Relaxed structures from a DFT study of Sc on S's site in free-standing monolayer 2H-MoS2

They can include metastable forms and reference structures, such as a clean host or a free molecule. Learned potentials proposed many of the starting structures, and made any amorphous part.

A slab (Mo36S71Sc, charge +2, net moment 1 μB), relaxed in r2SCAN+rVV10:
108
Lattice="19.0338 0 0 -9.5169 16.4837 0 0 0 19" pbc="T T F"
S 0.003 1.829 7.555
S 15.857 1.854 7.637
S -1.608 4.57 7.639
S 1.605 4.61 7.622
S 7.915 15.535 7.623
S 3.206 1.827 7.653
S 6.349 1.847 7.722
S 9.519 1.839 7.728
S 12.69 1.841 7.711
S 4.774 4.582 7.717
S 7.938 4.584 7.733
S 11.103 4.583 7.73
S 14.268 4.584 7.711
S -3.181 7.32 7.714
S -0.004 7.335 7.696
S 3.185 7.325 7.716
S 6.353 7.327 7.733
S 9.52 7.325 7.738
S 12.686 7.325 7.732
S -4.765 10.068 7.732
S -1.594 10.074 7.717
S 1.588 10.073 7.715
S 4.765 10.069 7.728
S 7.935 10.067 7.734
S 11.102 10.066 7.736
S -6.358 12.81 7.727
S -3.182 12.82 7.724
S -0.005 12.822 7.719
S 3.172 12.816 7.714
S 6.352 12.808 7.715
S 9.524 12.806 7.721
S -7.915 15.542 7.658
S -4.758 15.566 7.712
S -1.591 15.574 7.722
S 1.58 15.572 7.715
S 4.748 15.565 7.693
Mo 19.008 0.03 9.116
Mo -1.537 2.716 9.142
Mo 1.553 2.753 9.11
Mo 3.152 0.012 9.233
Mo 15.896 0.016 9.205
Mo 0.003 5.454 9.207
Mo 6.333 0.01 9.276
Mo 9.516 0.004 9.278
Mo 12.696 0.007 9.261
Mo 11.113 2.749 9.283
Mo 14.3 2.747 9.255
Mo 4.752 2.759 9.269
Mo 7.932 2.752 9.289
Mo -3.16 5.472 9.257
Mo 3.162 5.475 9.258
Mo 6.348 5.496 9.289
Mo 9.521 5.494 9.294
Mo 12.694 5.492 9.285
Mo -1.589 8.231 9.265
Mo 1.587 8.231 9.263
Mo 4.76 8.236 9.286
Mo 7.934 8.24 9.295
Mo 11.105 8.238 9.296
Mo 14.278 8.232 9.286
Mo -3.177 10.987 9.282
Mo -0.002 10.985 9.272
Mo 3.173 10.987 9.276
Mo 6.35 10.99 9.286
Mo 9.517 10.986 9.292
Mo 12.685 10.986 9.293
Mo -4.773 13.741 9.278
Mo -1.593 13.74 9.277
Mo 1.588 13.739 9.271
Mo 4.767 13.739 9.261
Mo 11.088 13.74 9.274
Mo 7.941 13.754 9.258
S 3.094 1.841 10.807
S 6.334 1.839 10.832
S 9.525 1.831 10.839
S 12.718 1.83 10.823
S 15.965 1.827 10.757
S -1.531 4.487 10.758
S 1.522 4.49 10.774
S 4.748 4.584 10.828
S 7.933 4.579 10.85
S 11.113 4.574 10.846
S 14.294 4.566 10.822
S -3.157 7.3 10.826
S -0.002 7.282 10.794
S 3.159 7.304 10.825
S 6.343 7.326 10.849
S 12.697 7.319 10.848
S -4.755 10.066 10.843
S -1.584 10.062 10.828
S 1.583 10.062 10.826
S 4.756 10.074 10.838
S 7.928 10.075 10.849
S -6.357 12.828 10.837
S -3.181 12.825 10.834
S 0 12.82 10.828
S 3.179 12.828 10.825
S 6.355 12.843 10.824
S 9.505 12.828 10.831
S -7.983 15.642 10.813
S -4.787 15.585 10.817
S -1.594 15.573 10.832
S 1.596 15.572 10.826
S 4.793 15.591 10.791
S 7.969 15.664 10.773
S 9.52 7.324 10.854
S 11.103 10.071 10.853
Sc 0.669 1.468 11.445

A slab (Mo36S71Sc, net moment 1 μB), relaxed in r2SCAN+rVV10:
108
Lattice="19.0338 0 0 -9.5169 16.4837 0 0 0 19" pbc="T T F"
S 0.002 1.831 7.661
S 3.233 1.807 7.748
S 1.593 4.661 7.732
S 7.865 15.522 7.733
S 15.843 1.83 7.775
S -1.594 4.595 7.776
S 4.775 4.585 7.845
S -0.006 7.362 7.83
S 9.521 12.805 7.847
S -7.882 15.531 7.751
S -4.736 15.555 7.839
S 4.724 15.554 7.829
S 6.357 1.841 7.862
S 9.522 1.837 7.884
S 12.689 1.838 7.865
S 7.942 4.581 7.883
S 11.109 4.58 7.889
S 14.276 4.579 7.865
S -3.178 7.323 7.867
S 3.185 7.343 7.85
S 6.353 7.328 7.878
S 9.524 7.323 7.892
S 12.692 7.322 7.89
S -4.761 10.067 7.886
S -1.594 10.082 7.871
S 1.584 10.085 7.863
S 4.76 10.073 7.873
S 7.934 10.067 7.879
S 11.107 10.065 7.885
S -6.348 12.807 7.865
S -3.173 12.816 7.873
S -0.007 12.824 7.873
S 3.161 12.816 7.862
S 6.337 12.802 7.85
S -1.582 15.57 7.872
S 1.574 15.57 7.869
Mo 1.586 2.773 9.184
Mo 9.49 16.476 9.188
Mo 3.16 0.009 9.333
Mo -1.53 2.712 9.268
Mo 0.007 5.489 9.334
Mo 6.351 16.48 9.333
Mo 6.338 0.005 9.414
Mo 9.515 0.002 9.433
Mo 12.691 0 9.411
Mo 7.929 2.749 9.436
Mo 11.114 2.746 9.438
Mo 14.306 2.74 9.399
Mo 4.739 2.752 9.387
Mo -3.15 5.471 9.4
Mo 3.164 5.487 9.375
Mo 6.343 5.493 9.427
Mo 9.522 5.492 9.447
Mo 12.702 5.488 9.44
Mo -4.751 8.233 9.44
Mo -1.585 8.24 9.413
Mo 1.586 8.243 9.403
Mo 4.758 8.24 9.426
Mo 7.934 8.241 9.441
Mo 11.108 8.239 9.448
Mo -6.347 10.991 9.438
Mo -3.175 10.99 9.435
Mo -0.003 10.99 9.426
Mo 3.17 10.99 9.424
Mo 6.346 10.992 9.427
Mo 9.518 10.992 9.429
Mo -4.767 13.74 9.415
Mo -1.592 13.74 9.43
Mo 1.583 13.738 9.425
Mo 4.757 13.736 9.403
Mo 7.933 13.749 9.376
Mo 11.089 13.754 9.39
S 3.045 1.839 10.897
S 15.986 1.809 10.899
S -1.504 4.48 10.898
S 1.526 4.484 10.873
S 0.005 7.292 10.935
S -4.8 15.593 10.939
S 4.789 15.581 10.934
S -8.002 15.68 10.899
S 7.98 15.668 10.874
S 6.311 1.837 10.967
S 9.52 1.831 10.992
S 12.728 1.826 10.972
S 4.73 4.572 10.951
S 7.923 4.577 10.994
S 11.117 4.572 10.999
S 14.313 4.556 10.969
S -3.148 7.295 10.974
S 3.157 7.301 10.958
S 6.337 7.323 10.988
S 9.518 7.325 11.002
S 12.702 7.318 11
S -4.756 10.072 10.993
S -1.584 10.065 10.981
S 1.585 10.064 10.974
S 4.756 10.075 10.982
S 7.93 10.083 10.989
S 11.101 10.082 10.996
S -6.367 12.849 10.969
S -3.185 12.83 10.983
S -0.002 12.822 10.983
S 3.179 12.827 10.974
S 6.358 12.848 10.958
S 9.508 12.851 10.953
S -1.6 15.575 10.982
S 1.594 15.57 10.98
Sc 0.375 1.626 11.339

A slab (Mo36S71Sc, net moment 1 μB), relaxed in r2SCAN+rVV10:
108
Lattice="19.0338 0 0 -9.5169 16.4837 0 0 0 19" pbc="T T F"
S 0.002 1.829 7.661
S 15.807 1.807 7.749
S -1.589 4.658 7.732
S -7.861 15.521 7.732
S 7.884 15.527 7.748
S 3.193 1.829 7.775
S 1.597 4.594 7.775
S 14.263 4.582 7.846
S -3.181 7.341 7.849
S 0.009 7.361 7.828
S -6.333 12.801 7.849
S 9.517 12.803 7.845
S -4.721 15.553 7.829
S 4.739 15.554 7.838
S 6.348 1.837 7.865
S 9.516 1.835 7.884
S 12.682 1.84 7.863
S 4.762 4.577 7.864
S 7.929 4.578 7.888
S 11.096 4.579 7.884
S 3.182 7.322 7.865
S 6.345 7.32 7.888
S 9.514 7.321 7.891
S 12.685 7.326 7.877
S -4.757 10.071 7.871
S -1.581 10.084 7.861
S 1.597 10.081 7.869
S 4.764 10.066 7.884
S 7.93 10.062 7.883
S 11.103 10.064 7.877
S -3.158 12.815 7.861
S 0.01 12.823 7.872
S 3.176 12.815 7.872
S 6.351 12.804 7.863
S -1.571 15.569 7.869
S 1.586 15.569 7.872
Mo -1.578 2.772 9.187
Mo -9.491 16.473 9.185
Mo 15.878 0.006 9.333
Mo 1.531 2.713 9.267
Mo -0.003 5.489 9.333
Mo -6.349 16.479 9.333
Mo 6.346 -0.001 9.411
Mo 9.522 0.001 9.433
Mo 12.7 0.004 9.414
Mo 4.731 2.739 9.399
Mo 7.923 2.744 9.439
Mo 11.109 2.747 9.437
Mo 14.3 2.75 9.388
Mo -3.16 5.485 9.375
Mo 3.154 5.47 9.399
Mo 6.335 5.486 9.439
Mo 9.515 5.491 9.446
Mo 12.695 5.491 9.428
Mo -4.754 8.239 9.425
Mo -1.583 8.242 9.402
Mo 1.589 8.239 9.411
Mo 4.755 8.232 9.438
Mo 7.929 8.237 9.446
Mo 11.104 8.239 9.44
Mo -6.342 10.99 9.425
Mo -3.167 10.989 9.423
Mo 0.006 10.989 9.424
Mo 3.178 10.989 9.433
Mo 6.35 10.989 9.436
Mo 9.52 10.99 9.427
Mo -7.93 13.747 9.375
Mo -4.754 13.735 9.402
Mo -1.58 13.737 9.424
Mo 1.595 13.738 9.429
Mo 4.77 13.738 9.414
Mo 7.948 13.751 9.387
S 3.05 1.808 10.898
S 15.996 1.837 10.898
S -1.521 4.484 10.873
S 1.507 4.48 10.898
S -0.001 7.292 10.934
S -4.786 15.58 10.934
S 4.803 15.59 10.938
S -7.979 15.667 10.872
S 8.005 15.675 10.898
S 6.309 1.825 10.972
S 9.518 1.829 10.992
S 12.728 1.836 10.967
S 4.724 4.556 10.969
S 7.921 4.571 10.998
S 11.114 4.575 10.994
S 14.309 4.571 10.951
S -3.153 7.3 10.957
S 3.152 7.294 10.972
S 6.336 7.316 10.998
S 9.519 7.324 11.001
S 12.701 7.321 10.987
S -4.752 10.074 10.98
S -1.581 10.063 10.973
S 1.587 10.064 10.979
S 4.76 10.07 10.991
S 7.936 10.08 10.993
S 11.107 10.081 10.987
S -6.355 12.846 10.957
S -3.176 12.825 10.973
S 0.005 12.821 10.981
S 3.188 12.828 10.982
S 6.37 12.846 10.967
S 9.529 12.848 10.951
S -1.591 15.569 10.979
S 1.603 15.573 10.982
Sc -0.363 1.614 11.339

A slab (Mo36S71Sc, charge +1, net moment 2 μB), relaxed in r2SCAN+rVV10:
108
Lattice="19.0338 0 0 -9.5169 16.4837 0 0 0 19" pbc="T T F"
S -0.005 1.834 7.598
S 3.228 1.822 7.688
S 15.843 1.84 7.725
S -1.603 4.59 7.725
S 1.595 4.626 7.692
S -7.896 15.524 7.689
S 7.895 15.537 7.692
S 6.356 1.844 7.805
S 9.52 1.839 7.825
S 12.686 1.841 7.808
S 4.772 4.584 7.799
S 7.937 4.583 7.829
S 11.102 4.583 7.83
S 14.266 4.584 7.805
S -3.182 7.324 7.808
S -0.004 7.347 7.782
S 3.183 7.328 7.805
S 6.351 7.327 7.829
S 9.518 7.325 7.837
S 12.685 7.325 7.83
S -4.763 10.067 7.825
S -1.591 10.076 7.812
S 1.589 10.076 7.812
S 4.764 10.07 7.825
S 7.933 10.067 7.829
S 11.102 10.066 7.829
S -6.351 12.804 7.805
S -3.172 12.814 7.811
S -0.001 12.821 7.815
S 3.171 12.816 7.812
S 6.348 12.81 7.806
S 9.519 12.806 7.799
S -4.736 15.555 7.777
S -1.58 15.57 7.811
S 1.581 15.571 7.812
S 4.738 15.561 7.782
Mo 0.011 0.023 9.142
Mo 1.572 2.726 9.141
Mo -1.537 2.719 9.217
Mo 3.155 0.01 9.274
Mo 15.88 0.017 9.288
Mo 4.739 2.749 9.337
Mo 14.299 2.748 9.345
Mo -3.161 5.474 9.345
Mo -0.006 5.47 9.288
Mo 3.159 5.471 9.335
Mo 7.945 13.76 9.335
Mo 11.091 13.752 9.338
Mo 6.338 0.006 9.353
Mo 9.517 0.003 9.374
Mo 12.695 0.005 9.357
Mo 7.928 2.75 9.38
Mo 11.111 2.749 9.381
Mo 6.342 5.492 9.379
Mo 9.518 5.494 9.392
Mo 12.694 5.492 9.382
Mo -4.756 8.234 9.381
Mo -1.588 8.234 9.357
Mo 1.586 8.232 9.355
Mo 4.756 8.235 9.379
Mo 7.932 8.241 9.391
Mo 11.104 8.241 9.392
Mo -3.175 10.988 9.374
Mo -0.001 10.986 9.369
Mo 3.174 10.988 9.373
Mo 6.349 10.994 9.38
Mo 9.517 10.993 9.379
Mo 12.686 10.99 9.38
Mo -4.767 13.739 9.353
Mo -1.59 13.738 9.368
Mo 1.588 13.738 9.369
Mo 4.766 13.741 9.355
S 3.049 1.821 10.849
S 15.973 1.826 10.849
S -1.526 4.485 10.849
S 1.512 4.458 10.826
S -7.984 15.68 10.85
S 7.998 15.692 10.826
S 6.315 1.833 10.912
S 9.519 1.83 10.934
S 12.722 1.831 10.917
S 4.732 4.566 10.906
S 7.924 4.575 10.942
S 11.112 4.574 10.943
S 14.301 4.564 10.914
S -3.155 7.298 10.917
S -0.001 7.283 10.884
S 3.154 7.292 10.911
S 6.337 7.321 10.941
S 9.517 7.326 10.95
S 12.697 7.321 10.943
S -4.756 10.072 10.934
S -1.585 10.062 10.923
S 1.584 10.061 10.921
S 4.757 10.074 10.933
S 7.931 10.082 10.941
S 11.103 10.081 10.942
S -6.361 12.845 10.912
S -3.183 12.829 10.921
S -0.001 12.821 10.923
S 3.182 12.828 10.921
S 9.514 12.849 10.906
S 6.365 12.853 10.912
S -4.797 15.59 10.878
S -1.599 15.573 10.921
S 1.596 15.572 10.922
S 4.796 15.59 10.884
Sc 0.411 1.594 11.402

A slab (Mo36S71Sc, charge +1), relaxed in r2SCAN+rVV10:
108
Lattice="19.0338 0 0 -9.5169 16.4837 0 0 0 19" pbc="T T F"
S 0.01 1.833 7.613
S 3.264 1.787 7.674
S 15.838 1.843 7.704
S 1.591 4.672 7.677
S 7.913 15.53 7.7
S 6.374 1.837 7.785
S 9.528 1.835 7.806
S 12.684 1.84 7.791
S -1.595 4.562 7.752
S 4.788 4.601 7.769
S 7.955 4.592 7.81
S 11.117 4.591 7.825
S 14.282 4.59 7.818
S -3.179 7.309 7.841
S -0.015 7.338 7.802
S 3.187 7.341 7.799
S 6.364 7.343 7.816
S 9.536 7.339 7.838
S -1.604 10.066 7.837
S 1.577 10.069 7.815
S 4.764 10.073 7.816
S 7.947 10.08 7.833
S -3.189 12.808 7.837
S -0.017 12.809 7.818
S 3.158 12.805 7.798
S 6.346 12.804 7.797
S 9.534 12.821 7.829
S -4.755 15.545 7.799
S 4.725 15.547 7.757
S -7.944 15.565 7.762
S -1.591 15.559 7.808
S 1.569 15.56 7.795
S 12.697 7.332 7.85
S -4.77 10.069 7.861
S 11.11 10.079 7.855
S -6.37 12.825 7.85
Mo 1.638 2.772 9.101
Mo 18.942 0.068 9.21
Mo 17.482 2.64 9.219
Mo 3.155 0.024 9.298
Mo 15.866 0 9.268
Mo 14.296 2.735 9.337
Mo 4.767 2.766 9.308
Mo 0.009 5.457 9.299
Mo 3.18 5.481 9.321
Mo 4.754 13.732 9.338
Mo 7.927 13.755 9.343
Mo 3.168 16.482 9.335
Mo 6.336 0.007 9.352
Mo 9.513 0 9.359
Mo 11.114 2.747 9.366
Mo 7.941 2.753 9.359
Mo -3.148 5.452 9.373
Mo 6.357 5.502 9.358
Mo 9.529 5.499 9.383
Mo 12.702 5.489 9.391
Mo -4.752 8.229 9.412
Mo -1.588 8.224 9.385
Mo 1.587 8.228 9.361
Mo 4.764 8.241 9.37
Mo 7.94 8.249 9.388
Mo 11.11 8.246 9.409
Mo -6.353 11.001 9.417
Mo -3.179 10.985 9.404
Mo -0.006 10.98 9.38
Mo 3.169 10.983 9.367
Mo 6.347 10.994 9.375
Mo 9.518 11.002 9.401
Mo -4.775 13.743 9.387
Mo -1.596 13.736 9.378
Mo 1.58 13.732 9.359
Mo -7.957 13.78 9.388
S 15.943 1.787 10.843
S 3.117 1.855 10.832
S 1.55 4.461 10.835
S 7.926 15.657 10.848
S 6.331 1.847 10.892
S 9.522 1.83 10.917
S 12.715 1.818 10.902
S -1.497 4.414 10.864
S 14.301 4.543 10.924
S 4.758 4.577 10.883
S 7.933 4.577 10.923
S 11.112 4.566 10.938
S -3.149 7.28 10.946
S 0.009 7.27 10.898
S 3.171 7.295 10.904
S 6.345 7.323 10.929
S -1.581 10.058 10.946
S 1.587 10.057 10.925
S 4.756 10.074 10.926
S 7.924 10.083 10.945
S -3.181 12.832 10.945
S 0 12.821 10.927
S 3.174 12.825 10.91
S 6.342 12.847 10.909
S 9.495 12.859 10.934
S -4.794 15.604 10.897
S -1.597 15.58 10.919
S 1.591 15.569 10.906
S 4.777 15.58 10.864
S -8.036 15.749 10.892
S 9.518 7.323 10.951
S 12.697 7.312 10.963
S -4.758 10.071 10.967
S 11.096 10.082 10.968
S -6.37 12.862 10.953
Sc 0.61 1.957 11.387

A slab (Mo36S71Sc, charge +1), relaxed in HSE06:
108
Lattice="18.902 0 0 -9.451 16.3696 0 0 0 19" pbc="T T F"
S 0.007 1.82 7.616
S 3.24 1.771 7.674
S 15.725 1.828 7.703
S 1.581 4.644 7.674
S 7.872 15.427 7.703
S 6.326 1.821 7.788
S 9.459 1.821 7.805
S 12.594 1.826 7.789
S -1.585 4.529 7.757
S 4.757 4.563 7.767
S 7.901 4.555 7.808
S 11.041 4.556 7.824
S 14.185 4.558 7.821
S -3.158 7.252 7.843
S -0.017 7.285 7.798
S 3.167 7.292 7.788
S 6.323 7.289 7.809
S 9.471 7.284 7.834
S 12.61 7.278 7.849
S -1.594 9.993 7.833
S 1.565 9.999 7.807
S 4.733 10.005 7.806
S 7.894 10.008 7.825
S 11.035 10.006 7.849
S -6.323 12.733 7.844
S -3.166 12.717 7.833
S -0.018 12.719 7.813
S 3.136 12.716 7.791
S 6.306 12.718 7.79
S 9.467 12.73 7.822
S -4.723 15.436 7.798
S -1.582 15.45 7.807
S 4.693 15.438 7.752
S -7.894 15.457 7.758
S 1.557 15.451 7.791
S -4.735 9.995 7.858
Mo 1.627 2.755 9.094
Mo 18.82 0.073 9.211
Mo 17.352 2.617 9.211
Mo 3.127 0.02 9.29
Mo 6.292 0.005 9.344
Mo 15.755 -0.001 9.257
Mo 4.729 2.743 9.304
Mo 14.194 2.714 9.329
Mo 0.008 5.422 9.29
Mo 3.166 5.447 9.304
Mo 6.314 5.461 9.345
Mo 1.577 8.17 9.345
Mo 3.148 10.906 9.35
Mo 1.569 13.635 9.345
Mo 4.722 13.635 9.323
Mo 7.875 13.659 9.33
Mo -0.004 16.367 9.349
Mo 3.146 16.365 9.323
Mo 7.884 2.731 9.351
Mo 11.035 2.725 9.357
Mo 12.614 5.449 9.384
Mo 15.775 5.411 9.37
Mo 9.463 5.458 9.373
Mo -1.577 8.166 9.375
Mo 4.734 8.186 9.352
Mo 7.886 8.19 9.373
Mo 11.034 8.186 9.397
Mo 14.183 8.17 9.403
Mo -3.156 10.907 9.392
Mo -0.005 10.902 9.366
Mo 6.305 10.918 9.357
Mo 9.453 10.923 9.385
Mo 12.594 10.922 9.403
Mo -4.74 13.645 9.375
Mo -1.585 13.638 9.366
Mo 11.001 13.68 9.371
S 3.069 1.842 10.815
S 15.826 1.767 10.828
S 1.555 4.458 10.815
S 4.743 15.468 10.843
S 7.87 15.546 10.829
S 6.284 1.831 10.878
S 9.455 1.814 10.9
S 12.624 1.801 10.884
S -1.482 4.379 10.861
S 4.727 4.545 10.864
S 7.877 4.545 10.905
S 11.033 4.532 10.921
S 14.199 4.508 10.911
S -3.127 7.23 10.931
S 0.012 7.223 10.878
S 3.155 7.25 10.879
S 6.302 7.273 10.905
S 9.451 7.272 10.931
S 12.607 7.261 10.946
S -4.726 10.001 10.947
S -1.569 9.988 10.926
S 1.579 9.986 10.901
S 4.725 10.005 10.901
S 7.869 10.013 10.921
S 11.019 10.012 10.946
S -3.158 12.741 10.926
S 0.002 12.73 10.905
S 3.154 12.734 10.886
S -6.326 12.77 10.931
S 6.299 12.756 10.885
S 9.43 12.766 10.912
S -4.762 15.493 10.879
S -1.586 15.468 10.901
S 1.581 15.458 10.886
S -7.973 15.622 10.863
Sc 0.534 2.112 11.384

A slab (Mo36S71Sc, charge +1), relaxed in HSE06:
108
Lattice="18.902 0 0 -9.451 16.3696 0 0 0 19" pbc="T T F"
S 0.003 1.815 7.616
S 3.236 1.77 7.673
S 15.721 1.823 7.702
S -1.588 4.532 7.75
S 1.58 4.638 7.673
S 7.869 15.425 7.703
S 6.323 1.819 7.788
S 9.457 1.818 7.806
S 12.592 1.823 7.789
S 4.754 4.559 7.768
S 7.898 4.552 7.808
S 11.038 4.553 7.823
S 14.181 4.555 7.818
S -3.16 7.251 7.839
S -0.018 7.285 7.795
S 3.165 7.288 7.787
S 6.32 7.285 7.808
S 9.469 7.281 7.832
S 12.608 7.275 7.846
S -1.594 9.992 7.83
S 1.565 9.997 7.806
S 4.732 10.002 7.805
S 7.891 10.004 7.823
S 11.033 10.002 7.846
S -6.322 12.729 7.84
S -3.166 12.714 7.831
S -0.018 12.717 7.812
S 3.136 12.714 7.791
S 6.304 12.715 7.789
S 9.464 12.726 7.818
S -7.89 15.449 7.751
S -4.722 15.433 7.796
S -1.582 15.448 7.806
S 1.556 15.449 7.792
S 4.693 15.437 7.754
S -4.736 9.993 7.854
Mo 1.619 2.749 9.094
Mo 18.832 0.062 9.208
Mo 17.349 2.628 9.206
Mo 3.127 0.015 9.288
Mo 6.291 0.002 9.343
Mo 4.725 2.738 9.304
Mo 14.192 2.713 9.328
Mo 0.006 5.421 9.287
Mo 3.162 5.443 9.304
Mo 6.311 5.458 9.345
Mo 1.576 8.168 9.342
Mo 3.147 10.904 9.349
Mo 1.568 13.633 9.345
Mo 4.721 13.633 9.324
Mo 7.874 13.656 9.328
Mo -0.006 16.364 9.35
Mo 3.146 16.363 9.324
Mo 6.304 16.367 9.26
Mo 7.881 2.728 9.351
Mo 11.033 2.723 9.357
Mo 12.611 5.446 9.381
Mo 15.773 5.41 9.366
Mo 9.46 5.455 9.372
Mo -1.578 8.164 9.371
Mo 4.732 8.182 9.351
Mo 7.884 8.186 9.371
Mo 11.032 8.183 9.394
Mo 14.181 8.167 9.399
Mo -3.157 10.904 9.389
Mo -0.006 10.9 9.364
Mo 6.304 10.915 9.356
Mo 9.451 10.92 9.382
Mo 12.593 10.918 9.4
Mo -4.741 13.642 9.372
Mo -1.586 13.636 9.365
Mo 11.001 13.675 9.367
S 3.062 1.835 10.814
S 15.827 1.77 10.826
S 1.549 4.454 10.813
S 4.744 15.466 10.845
S 7.876 15.542 10.826
S 6.281 1.827 10.878
S 9.453 1.811 10.9
S 12.623 1.8 10.884
S -1.485 4.384 10.858
S 4.723 4.541 10.864
S 7.875 4.542 10.905
S 11.032 4.53 10.919
S 14.197 4.507 10.908
S -3.13 7.229 10.927
S 0.01 7.221 10.875
S 3.152 7.247 10.877
S 6.299 7.27 10.904
S 9.449 7.269 10.929
S 12.605 7.258 10.943
S -4.727 9.998 10.944
S -1.57 9.986 10.923
S 1.578 9.984 10.9
S 4.724 10.002 10.9
S 7.868 10.009 10.919
S 11.018 10.008 10.943
S -3.159 12.738 10.924
S 0 12.727 10.905
S 3.153 12.731 10.887
S -6.326 12.765 10.928
S 6.299 12.753 10.884
S 9.43 12.762 10.908
S -4.763 15.488 10.877
S -1.587 15.465 10.9
S 1.58 15.456 10.887
S -7.967 15.61 10.86
Sc 0.515 2.107 11.384

A slab (Mo36S71Sc, net moment 1 μB), relaxed in HSE06:
108
Lattice="18.902 0 0 -9.451 16.3696 0 0 0 19" pbc="T T F"
S -0.001 1.819 7.672
S 1.581 4.63 7.738
S 7.809 15.415 7.739
S 3.214 1.793 7.751
S 15.731 1.817 7.778
S -1.584 4.565 7.78
S 4.742 4.553 7.848
S -0.006 7.311 7.834
S -7.827 15.42 7.756
S -4.704 15.447 7.841
S 4.691 15.446 7.832
S 6.313 1.829 7.864
S 9.455 1.824 7.884
S 12.6 1.825 7.867
S 7.886 4.549 7.884
S 11.031 4.548 7.889
S 14.176 4.548 7.866
S -3.157 7.273 7.868
S 3.162 7.292 7.852
S 6.309 7.278 7.879
S 9.458 7.272 7.892
S 12.603 7.272 7.89
S -4.729 9.998 7.886
S -1.583 10.012 7.872
S 1.573 10.015 7.864
S 4.727 10.003 7.873
S 7.879 9.997 7.879
S 11.03 9.995 7.886
S -6.305 12.718 7.867
S -3.152 12.727 7.874
S -0.007 12.735 7.874
S 3.138 12.727 7.863
S 6.292 12.714 7.852
S 9.455 12.716 7.851
S -1.572 15.462 7.873
S 1.563 15.462 7.87
Mo 1.58 2.753 9.184
Mo 9.427 16.358 9.19
Mo 3.139 0.008 9.33
Mo -1.527 2.698 9.264
Mo 0.006 5.453 9.331
Mo 6.305 16.365 9.33
Mo 6.294 0.005 9.408
Mo 9.449 0.002 9.426
Mo 12.602 0 9.405
Mo 4.709 2.734 9.383
Mo 7.875 2.73 9.429
Mo 11.036 2.727 9.431
Mo 14.204 2.722 9.394
Mo -3.131 5.435 9.395
Mo 3.144 5.451 9.371
Mo 6.3 5.456 9.42
Mo 9.456 5.455 9.439
Mo 12.612 5.45 9.432
Mo -4.72 8.177 9.433
Mo -1.575 8.184 9.407
Mo 1.575 8.187 9.397
Mo 4.725 8.184 9.419
Mo 7.878 8.184 9.433
Mo 11.03 8.182 9.44
Mo -3.154 10.914 9.428
Mo -0.003 10.914 9.419
Mo 3.148 10.914 9.417
Mo 6.301 10.914 9.419
Mo 9.451 10.915 9.422
Mo 12.599 10.914 9.431
Mo -4.734 13.644 9.409
Mo -1.581 13.644 9.423
Mo 1.572 13.643 9.418
Mo 4.723 13.64 9.397
Mo 7.877 13.651 9.372
Mo 11.012 13.656 9.386
S 3.031 1.825 10.886
S 15.866 1.796 10.886
S -1.498 4.455 10.887
S 1.519 4.457 10.862
S 4.699 4.543 10.938
S 0.004 7.244 10.922
S 3.136 7.252 10.944
S 6.312 12.756 10.944
S 9.44 12.758 10.94
S -4.765 15.484 10.925
S 4.753 15.472 10.921
S -7.943 15.567 10.889
S 7.922 15.554 10.863
S 6.27 1.825 10.953
S 9.454 1.818 10.976
S 12.637 1.814 10.958
S 7.869 4.546 10.978
S 11.038 4.541 10.983
S 14.211 4.526 10.955
S -3.128 7.246 10.959
S 6.293 7.272 10.972
S 9.452 7.275 10.986
S 12.612 7.267 10.984
S -4.724 10.002 10.978
S -1.574 9.996 10.966
S 1.573 9.995 10.96
S 4.723 10.005 10.966
S 7.874 10.012 10.973
S 11.023 10.011 10.98
S -3.162 12.74 10.968
S -0.002 12.733 10.968
S 3.156 12.737 10.959
S -6.322 12.757 10.955
S -1.588 15.466 10.967
S 1.582 15.462 10.965
Sc 0.377 1.619 11.328
